Simulation summary

Task: estimate the transition-state theory on HSE06-D3(BJ)//r2SCAN+rVV10 result for the reaction SiHCl2* → SiCl2* + H* (decomposition of an adsorbed fragment; the group's H moves to a surface Ge atom that is bonded to its site, and its Si atom bonds to a surface Ge atom that is bonded to its site) at neighbouring atoms of two dimers in one row (Ge-SiHCl2 and Ge-H) on otherwise uncovered germanium (001) surface with 2×1 periodicity (2.56 nm² surface cell) (remark: r2SCAN+rVV10 missed its lab check on barriers; the reference surface relaxed to a lower form).
Answer: log10 of the rate constant of crossing the barrier in s⁻¹ (300 °C) 5.7, log10 of the rate constant of crossing the barrier in s⁻¹ (400 °C) 6.8 and log10 of the rate constant of crossing the barrier in s⁻¹ (500 °C) 7.5

Q: What does LAK on r2SCAN geometries give for an O atom (bonded to 1 In and 3 Zn; 3.33 Å from the defect) at interstitial H (charge +1; as a hydroxyl; nearest metals Ga at 2.4 Å, Zn at 2.6 Å, In at 3.0 Å, Ga at 3.1 Å and Zn at 3.3 Å) in amorphous In-Ga-Zn oxide (In:Ga:Zn = 1:3:2) (remark: such values missed their lab check; a learned potential made the glass)?
A: The quadrupole coupling C_Q of ¹⁷O is -2.13 MHz.

Task: estimate the HSE result for the C(P)–P(In) complex in zincblende InP (F-43m) (charge 0, spin 1/2, about Cs symmetry, nucleus: In with 1 C at 2.32 Å and 3 P at 2.58 to 2.61 Å, 5.98 Å from the atom with the most spin) (remark: the isotropic part lacks core polarization).
Answer: isotropic ¹¹⁵In hyperfine coupling a 321 MHz and axial ¹¹⁵In hyperfine coupling b (A∥ = a + 2b) 8.45 MHz

Task: estimate the r2SCAN+rVV10 + spin-orbit coupling result for Hf_B defect in a freestanding h-BN monolayer (remark: such values missed their lab check).
Answer: transition level above valence band (+1/0) 1.38 eV and transition level relative to the vacuum level (+1/0) -4.67 eV

Q: What does PBEsol on HSE06 geometries give for Ca on Al's site next to S on N's site in wurtzite AlN (P63mc) (charge +1, spin 1/2, about Cs symmetry, nucleus: Al with 4 N at 1.86 to 1.90 Å, 1.9 Å from the atom with the most spin, mean of 2 alike) (remark: the sign means little, as η is near 1)?
A: The quadrupole coupling eQVzz/h of ²⁷Al is 4.42 MHz.

Q: What does harmonic transition-state theory on RPBE//rev-vdW-DF2 give for the reaction Ir(cod)(Cp)* + O* → Ir(cyclo[CCH2CH2CHCHCH2CH2CH])(Cp)* + OH* on Ir(211) (cod: 1,5-cyclooctadiene) (remark: the barrier may be far too high, as the path may not begin at the reactant's lowest pose)?
A: The log10 of the backward rate constant in s⁻¹ (300 °C, per site at unit coverages) is -13.4.

Task: estimate the rev-vdW-DF2 result for the band of the Al-O stretch of OH bonded to two Al (mixed with the rock of CH3 bonded to Si; antisymmetric Si-C stretch of CH3 bonded to Si; one mode per cell) at the reacting site before the step O-SiMe3* + ZnEt2 → O-ZnEt* + SiMe3Et (earlier: SiMe3(NMe2) binds at O-H and loses NMe2 as HNMe2) on hydroxylated (0001) surface of α-Al₂O₃ at a bridging OH coverage of 15.3 nm⁻² (cell area 1.4 nm²) (remark: not checked against measurements).
Answer: infrared intensity (per cell, field normal to the surface) 18 km/mol

Task: estimate the PBEsol (partly with r2SCAN force constants) + T-matrix and Boltzmann transport result for the point defect Gd(Ga) in β-Ga₂O₃ (octahedral Ga position, charge q = 0, defect density 1e20 cm⁻³, isotropic average) (remark: the same calculation in r2SCAN missed its lab check).
Answer: lattice thermal conductivity at 200 K 17.9 W/(m K), lattice thermal conductivity at 400 K 9.44 W/(m K) and lattice thermal conductivity at 600 K 6.56 W/(m K)

Q: What does HSE06 ΔSCF on r2SCAN+rVV10 geometries give for a C atom (in CH5GaN; bonded to 3 H and Ga) of the adsorbed product of the step O-GaMe2* + NH3 → O-GaMe(NH2)* + CH4 (earlier: GaMe3 binds at O-H and loses Me as CH4) on α-cristobalite SiO2(101) with 4.9 single silanols per nm² (coverage 0.61 per nm²) (remark: its lab check passed, but had no case like this; the product may have lower forms)?
A: The core-level C 1s binding energy (from the vacuum level of the adsorbate-free surface, calibrated to one measured line) is 290.01 eV.

Q: What does PBEsol + non-self-consistent spin-orbit coupling on rescaled r2SCAN geometries give for a free-standing 0.71 nm thick (111) film of Au (Fm-3m) (3 atomic layers, with 6.8 H atoms/nm² adsorbed in an ordered layer on the top face, 300 K, current along [1-21]) (remark: not checked against measurements)?
A: The ballistic conductance per width is 6.90 G₀/nm, the ballistic conductance per cross-sectional area is 0.756 ×10¹⁵ S/m², the ratio to the bulk's ballistic conductance per area is 0.855, the ratio to the bulk's conductivity (at the same constant relaxation time) is 0.621 and the ratio to the clean film's ballistic conductance (along the same crystal direction) is 0.821.

Task: estimate the rev-vdW-DF2//r2SCAN+rVV10 result for the reaction Zr(CF3COO)2* + F* + CF3COOH(g) → Zr(CF3COO)3* + HF(g) at a top Zr atom (originally bonded to 6 F; already out on the surface, 6.4 Å from its lattice site) on fluorinated (-111) surface of monoclinic ZrO₂ with 18.0 F atoms per nm² (on a reconstructed surface, cell area 1.33 nm²) (remark: not checked against measurements; includes a rearrangement of the surface; the surface has many rebuilt forms, and lower ones may exist; the surface is metastable, as it has a lower form).
Answer: reaction energy of the ligand's uptake -0.13 eV

Q: What does DD-RSH-CAM give for the point defect B(P) in tetragonal AlInP₂ (P-4m2) (remark: a further charge may be stable)?
A: The highest stable charge is 0.00 e and the lowest stable charge is -2 e.

Q: What does DD-PBE0 on HSE06 geometries give for the point defect Os(Zr) in monoclinic ZrO₂ (P2₁/c) (charge -3, spin 1/2, about C1 symmetry, nucleus: Zr with 7 O at 2.10 to 2.25 Å, 2.9 Å from the atom with the most spin) (remark: not checked against measurements; this charge is never the stable one)?
A: The quadrupole coupling eQVzz/h of ⁹¹Zr is -27.6 MHz.

Task: estimate the r2SCAN+rVV10//rev-vdW-DF2 result for the reaction SiHCl3* → SiCl3* + H* on Ni/Si-terminated NiSi(111) precovered with 1.9 (Cp) per nm² (1.54 nm² cell) (remark: the same calculation in rev-vdW-DF2 missed its lab check on clean surfaces' barriers; the saddle is mainly another motion than the bond's breaking; the clean surface's cell may differ in width).
Answer: energy of the transition state less that on the clean surface, both relative to the gas -0.12 eV

Task: estimate the rev-vdW-DF2 result for the band of the rock of SiH2 bonded to two O (mixed with the skeletal bend at SiH2 bonded to two O; one mode per cell) at the reacting site after the step O-H* + O-SiH2(NHtBu)* → (O)2SiH2* + tBuNH2 (earlier: SiH2(NHtBu)2 binds at O-H and loses NHtBu as tBuNH2) on a-InGaZnO₄ surface at a coverage of 6.9 OH/nm² (cell area 1.2 nm²) (remark: such values missed their lab check in r2SCAN+rVV10; one small patch, and a learned potential made the glass; the product may have lower forms).
Answer: harmonic wavenumber 665 cm-1

Q: What does harmonic transition-state theory on RPBE//rev-vdW-DF2 give for the reaction RhCl(CO)* → RhCl* + CO* on the Al/Rh termination of RhAl(110) precovered by Cl at 4.0 per nm² (surface cell area 1.01 nm²) (remark: the layer rearranges into a higher form than its reference, and a lower one may exist; the barrier may be too high, as the path starts above the reactants' lowest state)?
A: The log10 of the forward rate constant in s⁻¹ (200 °C) is 0.9, the log10 of the forward rate constant in s⁻¹ (300 °C) is 3.0 and the log10 of the forward rate constant in s⁻¹ (400 °C) is 4.5.

Q: What does r²SCAN give for an In atom (bonded to 6 O; 2.12 Å from the defect) at an O vacancy (charge +2; the missing O was bonded to 2 In, 1 Ga and 1 Zn; nearest metals Ga at 2.0 Å, In at 2.1 Å, Zn at 2.2 Å, In at 2.2 Å and In at 3.4 Å) in amorphous oxide with a metal composition of In:Ga:Zn = 3:2:1 (remark: not checked against measurements; a learned potential made the glass; without the cell's charged background, about 0.2 eV higher per unit of positive charge; with the core hole its sign may differ)?
A: The initial-state In 1s binding-energy shift (relative to its element's mean in the defect-free film) is -0.19 eV and the initial-state In 1s binding-energy shift (relative to the same atom without the defect) is 0.19 eV.

Task: estimate the ωB97M-V/SMD//B3LYP-D4 result for Si–C bond scission in Si(CH₃)(OH)₂-CH₃, a molecular model of low-k organosilicate glass, via acidic hydrolysis with H₃O⁺ in water (explicit solvation by 3 extra waters, 1 molar etchant, dissociative channel) (remark: this method missed its lab check; no saddle was found, so a constrained structure stands in for it; probably too high, as the hydronium must stay beside the bond).
Answer: Gibbs energy of the second transition state relative to the separated reactants (Si-O forms, 25 °C) 114.9 kJ/mol

Task: estimate the binary-encounter-Bethe (BEB) theory on G0W0 levels//ωB97X-D3(BJ) result for gaseous Os(OH) (name: hydroxoosmium) (remark: not checked against measurements).
Answer: electron-impact ionization rate coefficient (Maxwellian electrons, kT = 2 eV) 8.6e-16 m³/s, electron-impact ionization rate coefficient (Maxwellian electrons, kT = 3 eV) 4.8e-15 m³/s, electron-impact ionization rate coefficient (Maxwellian electrons, kT = 5 eV) 2.2e-14 m³/s and electron-impact ionization rate coefficient (Maxwellian electrons, kT = 10 eV) 8.6e-14 m³/s

Q: What does r2SCAN ΔSCF on r2SCAN+rVV10 geometries give for an N atom (bonded to 2 C and Al) of intact adsorbed Al(NMe2)3 on adsorbate-free CoSi₂(111) cut to expose an intact Si-Co-Si sandwich layer (at a coverage of 0.91/nm²) (remark: not checked against measurements; the hole is probably overscreened in this small cell)?
A: The core-level N 1s binding-energy shift (relative to N bonded to 2 C and Al in gaseous Al(NMe2)3, after adding the adsorbate-free surface's work function) is -0.52 eV and the final-state (screening) part of the N 1s shift (relative to N bonded to 2 C and Al in gaseous Al(NMe2)3, after adding the adsorbate-free surface's work function) is -1.54 eV.

Q: What does r2SCAN+rVV10 give for single Nb atom on freestanding 1T-PtSe₂ monolayer with two Se vacancies at nearest sites on opposite faces (landing site, 46 atoms in the sheet supercell)?
A: The highest filled level relative to the vacuum (on the atom's side) is -5.29 eV and the lowest empty level relative to the vacuum (on the atom's side) is -4.83 eV.

Q: What does ωB97M-V/SMD//B3LYP-D4 give for the oxidation of the Si–Ge bond in the SiGe cluster model Si(OH)₃-Ge(GeH₃)₃ by H₂O₂ in aqueous solution (explicit solvation by 3 extra waters, 1 molar etchant, oxidation in more than one elementary step) (remark: this method missed its lab check; ωB97M-V's barriers for Ge and SiGe are far above those from measured etch rates)?
A: The gas-phase electronic part of the Gibbs energy barrier at 25 °C is -30.3 kJ/mol, the continuum solvation part of the Gibbs energy barrier at 25 °C is 47.9 kJ/mol, the zero-point part of the Gibbs energy barrier at 25 °C is 7.2 kJ/mol, the thermal enthalpy part of the Gibbs energy barrier at 25 °C is -6.3 kJ/mol and the entropic (-TΔS) part of the Gibbs energy barrier at 25 °C is 68.9 kJ/mol.

Task: estimate the LAK on r2SCAN geometries result for an O atom (neighbours In at 2.16 Å (which has 5 O), In at 2.16 Å (5 O), In at 2.26 Å (5 O), In at 2.27 Å (6 O); 2.71 Å from the defect) at an O vacancy (charge +2; the missing O was bonded to 3 In; nearest metals In at 2.1 Å, In at 2.3 Å, In at 2.4 Å, In at 3.0 Å and In at 3.2 Å) in amorphous In-Ga-Zn oxide (In:Ga:Zn = 5:1:6) (remark: such values missed their lab check; a learned potential made the glass).
Answer: quadrupole coupling C_Q of ¹⁷O 0.95 MHz and field-gradient asymmetry η 0.32

Task: estimate the r2SCAN-D4/SMD//B3LYP-D4 result for the aqueous cleavage of the W-O bond of WO2(OH)-OWO2OH (a cluster model of WO3) by water (1 further explicit water, in pure water, hydrolysis) (remark: this method missed its lab check; the change with temperature is unreliable; the metal has fewer neighbors than in many solids, so may react far more easily than its film; the metal may hold too few waters; ωB97M-V's barriers on metals are below measured ones; forms with a further bridge, which can be much lower, were left out).
Answer: log10 of the Eyring rate per bond in s⁻¹ (80 °C, in pure water) 7.8 and log10 of the Eyring rate per bond in s⁻¹ (160 °C, in pure water) 8.6